compound  space group  system  method  result
Co6HfSi4  P-6m2  -  AM05  density of states within about 0.4 eV of the Fermi energy 0.623 states/eV per atom
Y2CoZn  Fm-3m  neutral Co on the Zn site (CoZn), 32-atom host supercell  r2SCAN+rVV10  density of states within about 0.4 eV of the Fermi energy 0.609 states/eV per atom; spin polarization around the Fermi energy 3.49 %; net spin magnetic moment per cell 5.54 μ_B; largest on-site spin moment 1.528 μ_B